Calculated properties

r2SCAN gives Ta4C3N [Pm-3m] a bulk modulus B of 344 GPa.
Boltzmann equation in PET-MAD, on a structure that the potential relaxed and DFT didn't, with Li's mass set to 107.9 predicts that lithium gallium telluride [I-42d] (temperature: 300, mass of: Li, mass: 107.9) has an average lattice thermal conductivity at 300 K from the Boltzmann transport equation (machine-learned potential, mass of one element changed) of 2.63 W m-1 K-1, a κ_L along the highest-κ_L direction with one element's mass modified (BTE, MLIP, 300 K) of 2.91 W m-1 K-1, a phonon thermal conductivity κ_ph in the lowest-κ direction at 300 K, from the Boltzmann equation with an ML potential and a modified mass for one element of 2.49 W m-1 K-1, a κ_L,max/κ_L,min at 300 K with the mass of one element altered (MLIP, BTE) of 1.17, a MLIP-BTE mean phonon thermal conductivity κ_ph at 300 K with no isotopic disorder and the atomic mass of one element replaced of 2.69 W m-1 K-1 and an average fractional linewidth Γ/ω at T = 300 K from the ML-potential phonon BTE with a fictitious mass for one atomic species of 1.61 %.
r2SCAN+U gives CrHfSbO6 [P21/c] a bulk modulus B of 197 GPa.
r2SCAN gives the (201) surface of Ta3Nb6H5O7 [P4/mmm] a surface energy of 1.71 J/m^2.
vdW-DF-cx predicts that Au4Sn [R-3m] has a density ρ of 16.34 g/cc, a decomposition energy ΔE_d (compound minus competing phases) of 46 meV per atom and a N(E_F) of 0.29 per eV per atom.
r2SCAN+rVV10 gives CsAu2(001) surface [Immm] a vacuum work function of 3.32 eV.
r2SCAN, from the Fermi surface predicts that BaAcC4 [C2/m] has an average Drude plasma frequency of 3.51 eV.
r2SCAN predicts that Pr4TmPb3Ge [Cmc21] has a modulus of rigidity of 21 GPa and an elastic modulus of 55 GPa.
r2SCAN predicts that the (110) surface of Sc3GeB [Pm-3m] has a surface energy of 1.41 J/m^2.
r2SCAN+rVV10 gives Li4YMgP3 [R3m] a density ρ of 2.58 g/cc, a decomposition energy ΔE_d (compound minus competing phases) of 24 meV per atom and a cohesive energy per atom of 3.64 eV atom⁻¹.
r2SCAN gives roquesite (copper indium sulfide) a density ρ of 4.75 g/cc, a decomposition energy ΔE_d (compound minus competing phases) of -42 meV per atom and a cohesive energy per atom of 3.69 eV atom⁻¹. When it is measured, the density is 4.75 g/cm³ (chalcopyrite).
r2SCAN gives TiSnF6 [P1] a modulus of rigidity of 12 GPa and an elastic modulus of 30 GPa.